Calculated properties

| Formula | Space group | System | Functional | Calculated Eg [eV] |
|---|---|---|---|---|
| ordered LiGa0.5Al0.5O2 | C2/m, monoclinic | +2% biaxial strain in the (001) plane | PBE0@PBE | 6.82 |